Computed values

MoP (P-6m2), bound C–vacancy pair, with the vacancy on the Mo site,, C surrounded by 3 P and 1 Mo, including the cost of creating the vacancy, relative to C in diamond and pure elemental Mo by PBEsol on rescaled r2SCAN geometries (remark: not checked against measurements) → heat of solution without zero-point correction 4.53 eV
Mo3Al (Pm-3n), Sn at the Al position, Δμ_i ≤ 0 and vacancy E_f ≥ 0 as the only bounds on the rich limits, no limits from other compounds by PBEsol on r2SCAN geometries (remark: not checked against measurements) → heat of solution of bulk tin at the Mo-rich limit 0.12 eV, heat of solution of bulk tin at the Al-rich limit 1.08 eV
NbAl3 (I4/mmm), Ir on Nb's site, rich limits set by the pure elements or spontaneous vacancies, ignoring other compounds by PBEsol on r2SCAN geometries (remark: not checked against measurements) → heat of solution of bulk iridium at the Nb-rich limit 0.54 eV, heat of solution of bulk iridium at the Al-rich limit -1.16 eV
TiSi2 (Fddd), Sb interstitial by RPBE on r2SCAN geometries (remark: not checked against measurements; it pushes an atom of Si off its site) → solution energy of Sb relative to bulk Sb 3.28 eV